DFT results

Formula & Symmetry & Method & Bulk modulus [GPa] \\
\hline
Ca6PdSi2 & P-62m & r2SCAN+rVV10 & 41 \\
Ru4GaGe3 & #123 & r2SCAN+rVV10 & 239 \\
KAcS2 & R-3m & r2SCAN+rVV10 & 38 \\
TiNb2C3 & #12 & DFT (r2SCAN) & 296 \\
NaCoPtO4 & Pmmn & DFT (r2SCAN) & 91 \\
LuTi2B4C & #166 & DFT (r2SCAN) & 225 \\
MnPo & #216 & r2SCAN+rVV10 & 37 \\
GdBiCr2O6 & Pmc21 & DFT (r2SCAN) & 196 \\
GeAs2Se3 & #92 & r2SCAN+rVV10 & 20 \\
Ba2HgSi & #225 & DFT (r2SCAN) & 32 \\
Pd5SbTe4 & #166 & DFT (r2SCAN) & 105 \\
NaAgIn2Se4 & #13 & r2SCAN+rVV10 & 58 \\
SrBi4Nb2O11Te & #26 & DFT (r2SCAN) & 64 \\
DyFeB4 & #123 & DFT (r2SCAN) & 200 \\
MgHfGa2 & P4/mmm & DFT-PBEsol & 94 \\
NaPt2Be2 & I4/mmm & DFT (LDA) & 63 \\